First-principles data

DFT (r2SCAN) predicts that Y3Hf2ZrP6 (space group C2/m) has a mean distance from Hf to its 6 nearest neighbours of 2.651 Å and a mean distance from Zr to its 6 nearest neighbours of 2.674 Å.